Simulation summary

At the LDA level, a (100)-oriented film of As1 Cd1 Cs1 (ca. 9 Å thick, in the ordered crystal's own setting, outermost As sites occupied by Sb) shows an electron affinity of 2.61 eV.
At the GGA-PBEsol level, a neutral phosphorus monovacancy (site 1 of 2) in Au2 K3 P2 Rb1 [Pm] (supercell of 32 atoms) (remark: doubtful) shows a net spin moment of the cell of 0.188 μB and a largest spin moment on one atom of 0.006 μB.
According to r²SCAN, K3 Nb1 O2 S2 [Fmm2] has an elastic Debye temperature of 213.0 K.
According to r²SCAN, the (100) surface of In2Ga3P4As [Imm2] (6.0 Å film) has a computed smallest direct gap of 1.049 eV.
At the r²SCAN level, the (100) face of Ga1 In2 Te3 [I4/mmm] (4.3 Å thick layer) shows a surface energy of 0.18 J/m².
At the PET-MAD-S 1.6 (machine-learned potential) level, Pb8Sn2S8TeSe [Amm2] shows a volume of 28.0 Å³ per atom.
According to HSE, a neutral germanium monovacancy (site 4 of 5) in Ge5 S2 Se1 Te2 [P1] (vs. pure elements, 50 atoms/cell) (remark: doubtful: it includes the strain energy of another functional's geometry) has a formation energy of -0.19 eV.
At the HSE level, a zirconium-for-titanium substitution in Ba2 Fe1 O6 Ti1 [Fm-3m] (substitution level 1/4) (remark: doubtful: it includes the strain energy of another functional's geometry) shows a substitution energy of -1.28 eV.
According to HSE, Pt1 Sb1 Se1 [P2$_{1}$3] has a computed band gap of 0.00 eV.
At the GGA-PBEsol level, a (11-20)-oriented film of Ag1 In2 Ni2 (~9 Å thick, outermost Ag replaced by Pd) shows a mean distance to the nearest neighbour of 2.548 Å, a height between the outermost atoms of 6.852 Å and a distance from a replaced site to the nearest atom of the rest of the film of 2.540 Å.
At the r²SCAN level, the (0001) face of Ag6 Al1 [R-3] (9.3 Å thick layer) shows a work function of 4.54 eV.
At the SOGGA level, a lithium-for-magnesium substitution (next to 12 Mg) in Mg7 Sb1 [Fm-3m] (substitution level 1/28) shows a density of states within about 0.4 eV of the Fermi level of 0.407 states/eV per atom.
At the GGA-PBEsol level, the (010) face of As1 Bi1 Ca2 Cd1 [Cmc2$_{1}$] (8.1 Å thick layer) shows a surface energy of 0.74 J/m².
According to r²SCAN+SOC, a zirconium-for-hafnium substitution in C6 Hf1 Ta5 [P-3m1] (substitution level 1/4) (remark: doubtful: it includes the strain energy of another functional's geometry) has a substitution energy of 0.16 eV.
According to HSE, ordered GeS$_{0.5}$Te$_{0.5}$ [P2$_{1}$/m] has a volume of 24.8 Å³ per atom.
According to HSE, a hafnium-for-scandium substitution in C1 Sc6 Si2 [Fm-3m] (substitution level 1/24) has a substitution energy of 0.37 eV.
According to vdW-DF-cx, the (001) face of Pt3 Ti2 [Cmcm] (6.9 Å thick layer) has a density of states within about 0.2 eV of the Fermi level of 0.669 states/eV per atom.
At the HSE level, Sn substituting for Ti (site 1 of 3) in Ti3NbAl2N2 [P3m1] (1 in 12) shows a density of states within about 0.4 eV of the Fermi level of 0.325 states/eV per atom.
At the MS-PBEl level, a silicon-for-germanium substitution (site 1 of 2) in Ge5 Te1 Y8 [I-4] (substitution level 1/10) shows a density of states within about 0.4 eV of the Fermi level of 0.667 states/eV per atom.
At the GGA-PBEsol level, Fe substituting for Pd (site 3 of 4) in Pd9NiIn2 [P4/mmm] (1 in 18) shows a lattice constant a of 3.963 Å, a lattice constant c of 11.37 Å, a mean distance from the doped site to its 12 nearest neighbours of 2.753 Å and a change in volume per atom of -0.457 %.
At the r²SCAN+D3(BJ) level, a sheet of In4Te3S shows a computed band gap of 1.60 eV.
At the MGGAC level, Co2 Mn1 Ni5 [Fmm2] shows a net magnetic moment of 1.38 μB per atom.
At the MACE-MPA-0+D3(BJ) (machine-learned potential) level, Al3 Ga1 Ge2 O10 [Cm] shows a shear modulus (Hill average) of 92.46 GPa, a Young's modulus (Hill average) of 238.8 GPa, a highest zone-centre vibration of the computed cell of 875.9 cm⁻¹, an energy of mixing from Ga2GeO5 and Al2GeO5 in the Cmcm structure of 5.215 meV/atom, a Poisson's ratio (Hill average) of 0.291 and a longitudinal speed of sound in a polycrystal of 8.237 km/s.
According to HSE, the (001) surface of IrSbTe [P213] (9.6 Å film) has a computed smallest direct gap of 0.819 eV.